Simulation summary

Task: estimate the r²SCAN+SOC result for Ge substituting for C (site 3 of 3) in Sn3Si4C3 in P1 (1 in 9).
Answer: density of states N(E) averaged over approximately E_F ± 0.4 eV 0.138 states/eV per atom